According to LDA, Ba2Ca2HfTi3O12 in P-4 has a reciprocal of the direction-averaged inverse hole effective mass of 1.200 m_e.

According to PBEsol, Pb4CdSTe4 in R3m has a reciprocal of the direction-averaged inverse hole effective mass of 0.203 m_e.

According to r2SCAN, Al3P2As in Imm2 has a reciprocal of the direction-averaged inverse hole effective mass of 0.329 m_e.

According to PBEsol+D3, Cs2KRbS6 in Cm has a reciprocal of the direction-averaged inverse hole effective mass of 2.257 m_e and an energy relative to the composition-weighted average of CsRbS3 and CsKS3 in their Cmc21 forms of 1.062 meV/atom.

At the PBE+D3(BJ) level, a sheet of LaOI in P4/nmm (1 layer) (remark: doubtful) shows a reciprocal of the direction-averaged inverse hole effective mass of 0.587 m_e.

At the PBEsol level, RbNa3Li4O4 in Pm (remark: doubtful) shows a reciprocal of the direction-averaged inverse hole effective mass of 3.182 m_e.

According to r2SCAN, Ag6AsPS8 in Pm has a reciprocal of the direction-averaged inverse hole effective mass of 0.882 m_e.

According to PBE+D3(BJ), a sheet of AgSbBr4 in P2/m (1 layer) (remark: doubtful) has a reciprocal of the direction-averaged inverse hole effective mass of 1.111 m_e.

At the PBEsol level, CsKTeCl6 in F-43m shows a reciprocal of the direction-averaged inverse hole effective mass of 2.411 m_e.

At the PBEsol level, YF3 in Pm-3m (remark: doubtful) shows a reciprocal of the direction-averaged inverse hole effective mass of 4.385 m_e.

At the PBEsol level, Zn4TeSe2S in P-42m shows a reciprocal of the direction-averaged inverse hole effective mass of 0.220 m_e, an isotropic shear modulus μ (Hill approximation) of 28.40 GPa, a Young's modulus (Voigt–Reuss–Hill average) of 74.16 GPa, a frequency of the highest optical mode at Γ in the computed cell of 276.8 cm-1, an energy relative to the composition-weighted average of Zn4Se3S and Zn4Te3S in their P-43m forms of 13.52 meV/atom and a Poisson's ratio (Hill) of 0.306.

According to PBE, a sheet of PtPdSe2Te2 has a reciprocal of the direction-averaged inverse hole effective mass of 0.752 m_e.

According to rVV10, InCr3O4Cl4 in Pmm2 has a reciprocal of the direction-averaged inverse hole effective mass of 1.058 m_e and a maximum atom-resolved spin moment of 2.419 Bohr magnetons.

According to r2SCAN+D3(BJ), a sheet of SiSSe in P3m1 (1 layer) (remark: doubtful) has a reciprocal of the direction-averaged inverse hole effective mass of 0.403 m_e.

At the vdW-DF level, Pb2TiSnO6 in I4mm shows a reciprocal of the direction-averaged inverse hole effective mass of 0.801 m_e.

According to r2SCAN, BiSb3Se3Te3 in Cm (remark: doubtful: the gap is so narrow that the bands may be inverted) has a reciprocal of the direction-averaged inverse hole effective mass of 0.072 m_e.

At the BLYP level, CdInAlO4 in R3m shows a reciprocal of the direction-averaged inverse hole effective mass of 2.682 m_e.

At the r2SCAN level, Li4ZrPbO6 in C2 (remark: doubtful) shows a reciprocal of the direction-averaged inverse hole effective mass of 3.010 m_e.

At the rev-vdW-DF2 level, AgBiOCl2 in Cmcm (remark: doubtful: differences from other cells or methods may come from unequal k-meshes, smearings or other settings) shows a reciprocal of the direction-averaged inverse hole effective mass of 1.802 m_e.

At the PBE level, Sc3AlInN5 in Cmcm (remark: doubtful) shows a reciprocal of the direction-averaged inverse hole effective mass of 0.347 m_e.

According to LDA, Cs2SnCl6 in I4/mmm (remark: doubtful) has a reciprocal of the direction-averaged inverse hole effective mass of 1.795 m_e.

According to r2SCAN+D3(BJ), a sheet of ScHO2 in Cmc2_1 (number of layers: 1) has a reciprocal of the direction-averaged inverse hole effective mass of 0.761 m_e.

At the r2SCAN+rVV10 level, Hf2Se3S in Cm shows a reciprocal of the direction-averaged inverse hole effective mass of 0.337 m_e.

At the r2SCAN+D3(BJ)-ATM level, Ta5NbO15 in P1 shows a reciprocal of the direction-averaged inverse hole effective mass of 2.223 m_e.

At the PBEsol level, HfZrGe2O8 in I-4m2 shows a reciprocal of the direction-averaged inverse hole effective mass of 2.303 m_e.

At the PBE level, Bi2AlGaO6 in R3 shows a reciprocal of the direction-averaged inverse hole effective mass of 1.849 m_e, an isotropic shear modulus μ (Hill approximation) of 48.20 GPa, a Young's modulus (Voigt–Reuss–Hill average) of 126.2 GPa, a frequency of the highest optical mode at Γ in the computed cell of 665.1 cm-1, an energy relative to the composition-weighted average of BiGaO3 and BiAlO3 in their R3c forms of 5.810 meV/atom and a Poisson's ratio (Hill) of 0.310.

At the PBEsol level, BaPbLaPO6 in F-43m (remark: doubtful) shows a reciprocal of the direction-averaged inverse hole effective mass of 1.880 m_e.

At the r2SCAN level, Sc2TaNbO8 in P2 (remark: doubtful) shows a reciprocal of the direction-averaged inverse hole effective mass of 2.626 m_e.

According to LDA, Ge4SSeTe2 in Pm (remark: doubtful) has a reciprocal of the direction-averaged inverse hole effective mass of 0.402 m_e.

At the r2SCAN+rVV10 level, a sheet of beta-H2NiO2 (3L) shows a reciprocal of the direction-averaged inverse hole effective mass of 1.117 m_e and a maximum atom-resolved spin moment of 1.689 Bohr magnetons.

At the revPBE+D3(BJ) level, MgZn2Cd3O6 in C2 shows a reciprocal of the direction-averaged inverse hole effective mass of 0.339 m_e.

According to PBEsol, a sheet of Bi2Te2S has a reciprocal of the direction-averaged inverse hole effective mass of 0.338 m_e and an enthalpy of mixing from the two-dimensional end members Bi2Te3 and Bi2S3 of the same structure type of 35.42 meV/atom.